Calculated properties

According to RPBE//rev-vdW-DF2, dissociation of adsorbed HCl into Cl* and H* on Ru(0001) at a Cl precoverage of 6.9 nm⁻² (surface cell area 1.02 nm²) (remark: not checked against measurements; an adsorbed state may be short-lived) has a reaction energy (each species adsorbed separately) of -0.01 eV.
At the RPBE//rev-vdW-DF2 level, the surface reaction SiI$_{3}$N(C(CH$_{3}$)(NCH$_{3}$))(CH$_{3}$)(ads) → Me-amd(ads) + SiI$_{3}$(ads) on CoSi$_{2}$(110) (Co/Si termination) (Me-amd: N,N'-dimethylacetamidinate) (remark: not checked against measurements; a lower, chelated state may have been missed) shows a reaction energy (each species adsorbed separately) of -2.48 eV.
According to r²SCAN+rVV10, the etch step *TaCl + *Cl → TaCl2(g) (the Ta is an adatom, and takes Cl from the terrace) on Ta(110) bearing 0.8 terrace Cl per nm² (1.23 nm² surface cell) (remark: not checked against measurements; the product is barely a minimum) has a reaction energy (to the adsorbed products, before desorption) of 0.30 eV.
According to rev-vdW-DF2, the reaction N2H4* → NH2NH* + H* on Ir(111) precovered with 1.9 (EtCp) per nm² (1.61 nm² cell) (remark: not checked against measurements) has a reaction energy (each species adsorbed separately) of -0.08 eV.